oxidative addition reaction CuI + SiH₂Cl₂ → Cu(SiH₂Cl)ClI in the gas phase by PBE0-D3(BJ)//ωB97X-D3(BJ) (remark: the same calculation in ωB97M-V missed its lab check on transition metals' reaction enthalpies; a species has a lower, rearranged form; a species is a high-lying triplet, not what would really form) -> ΔH_rxn at 298 K 176.1 kJ mol⁻¹